Calculated properties

| crystal | space group | theory | remark | magnetic moment [μB per atom] |
|---|---|---|---|---|
| Cd3MgBa4 | Im-3m | r2SCAN | - | 0.00 |
| ScGeSi | Cmcm | PBEsol | - | 0.00 |
| Co2ZnB2 | Cmmm | r2SCAN+rVV10 | - | 0.00 |
| Cd2NbS2 | R3m | r2SCAN+rVV10 | - | 0.00 |
| cubic perovskite caesium tin chloride | - | r2SCAN | - | 0.00 |
| NaK3Ge4 | Cmcm | r2SCAN | - | 0.00 |
| SrHgC4 | P6/mmm | r2SCAN+rVV10 | - | 0.00 |
| Pa3LaO9 | P3m1 | r2SCAN | - | 0.00 |
| Pd3Pb | I4/mmm | r2SCAN | - | 0.00 |
| SrMg2As2 | P-3m1 | HSE06 | - | 0.00 |
| NbRuP | Pnma | r2SCAN | - | 0.00 |
| baddeleyite-type NbON | P21/c | r2SCAN+rVV10 | - | 0.00 |
| SnInO3F | Amm2 | r2SCAN+rVV10 | - | 0.00 |
| Pt3Hg2Tl | P6/mmm | PBEsol | - | 0.00 |
| GeNbTe | Immm | r2SCAN | - | 0.00 |
| Co2NiTeO6 | R3 | r2SCAN+U | - | 0.00 |
| PbThI6 | P312 | rev-vdW-DF2 | - | 0.00 |
| Bi2MgLi2 | P-3m1 | r2SCAN+rVV10 | - | 0.00 |
| InTl5Dy2 | I4/mmm | r2SCAN | 4f moments left out | 0.00 |
| PbRh3B2 | P6/mmm | r2SCAN+rVV10 | - | 0.00 |
| BeAuSc | P-62m | r2SCAN | - | 0.00 |
| rubidium graphite (RbC8) | Pmmm | r2SCAN | - | 0.00 |
| Bi3AgO4I2 | Amm2 | HSE06 | - | 0.00 |
| germanium(II) sulfide (GeS) | Cmcm | r2SCAN+rVV10 | - | 0.00 |
| Ga3Sr | Cmcm | r2SCAN+rVV10 | - | 0.00 |
| Bi2Li3Na | P63/mmc | r2SCAN | - | 0.00 |
| selenium(VI) oxide (SeO3) | R-3c | r2SCAN | - | 0.00 |
| AuSH | Aem2 | r2SCAN+D4 | - | 0.00 |
| BaThO3 | Imma | r2SCAN+rVV10 | - | 0.00 |
| BaN3F | P4/nmm | r2SCAN | - | 0.00 |
| ThBi2O5 | C2/m | r2SCAN | - | 0.00 |
| ZrCu2Cl6 | Cm | r2SCAN+rVV10 | - | 0.00 |